DFT results

Calculations on C14 Laves phase TaFe₂ with r2SCAN meta-GGA yield an incompressibility of 194 GPa.